Calculated properties

LDA run on tetragonal Al2SbAs (space group P-4m2, #115), superlattice with 2/2 periodicity finished: formation enthalpy = -0.32 eV per atom
PW91 run on tetragonal Pb2Sn2Se2TeS (space group P4/mmm, #123), superlattice with 1/1 periodicity (remark: doubtful: it includes the strain energy of another functional's geometry) finished: formation enthalpy = -0.46 eV per atom
LDA run on HfTiC2 (space group P-6m2) finished: formation enthalpy = -0.82 eV per atom
LDA run on Na4SiGeO6 (space group Cm), 2 + 2 superlattice finished: formation enthalpy = -2.35 eV per atom